Simulation summary

r2SCAN on HSE06 geometries predicts that a magnesium substitutional on aluminum paired with a hydrogen interstitial defect in alpha-aluminum oxide (charge +1, spin 1/2, about C1 symmetry, nucleus: Mg with 6 O at 1.89 to 2.22 Å, part of the defect, 3.34 Å from the atom with the most spin) (remark: this charge is never the stable one; the isotropic part lacks core polarization) has an isotropic ²⁵Mg hyperfine coupling a of 0.01 MHz and an axial ²⁵Mg hyperfine coupling b (A∥ = a + 2b) of -0.10 MHz. PBEsol on HSE06 geometries predicts that a missing magnesium atom in periclase (magnesium oxide) (charge -1, spin 1/2, about C4v symmetry, nucleus: Mg with 6 O at 2.02 to 2.15 Å, 2.15 Å from the atom with the most spin, mean of 4 alike) (remark: HSE06, which gave the structure, may spread the hole too far; the isotropic part lacks core polarization) has an isotropic ²⁵Mg hyperfine coupling a of 1.79 MHz and an axial ²⁵Mg hyperfine coupling b (A∥ = a + 2b) of -0.11 MHz. HSE06 hybrid DFT gives a magnesium substitutional on silicon in α-quartz silica in P3_221, no. 154 (charge -1, spin 1/2, about C1 symmetry, nucleus: Mg with 4 O at 1.84 to 2.01 Å, part of the defect, 2.01 Å from the atom with the most spin) (remark: HSE06, which gave the structure, may spread the hole too far; the isotropic part lacks core polarization) an isotropic ²⁵Mg hyperfine coupling a of 2.96 MHz and an axial ²⁵Mg hyperfine coupling b (A∥ = a + 2b) of -0.21 MHz.